crystal; space group; method; remark; formation energy referenced to the Pnma phases of Cs2Te and Rb2Te [meV/atom]
monoclinic CsRb7Te4; Pm, monoclinic; r2SCAN+D3(BJ); doubtful: it includes the strain energy of another functional's geometry; 10.06